Compound & Symmetry & Functional & Ead (intact CH4, r2SCAN) [eV] \\
\hline
rhombohedral InTa4Te8 (11-20) surface & R3m, #160 & DFT-r2SCAN & -0.37 \\
cubic FeIrTa6 (1 1 1) surface & Pm-3, #200 & DFT-r2SCAN & -0.27 \\
orthorhombic Ge2NiTh (1 3 1) surface & Cmcm, #63 & DFT-r2SCAN & -0.23 \\
tetragonal IrO6Sr2V (1 0 0) surface & I4/m, #87 & DFT-r2SCAN & -0.33 \\
hexagonal Nb3O6Sc (0001) surface & P6322, #182 & DFT-r2SCAN & -0.41 \\
orthorhombic AsNa2Rb (0 1 1) surface & Pmmn, #59 & DFT-r2SCAN & -0.09 \\
orthorhombic Al2MgN4Si (1 1 0) surface & Pmn21, #31 & DFT-r2SCAN & -0.22 \\
cubic C16Si15Ti (1 1 0) surface & I-43m, #217 & DFT-r2SCAN & -0.39 \\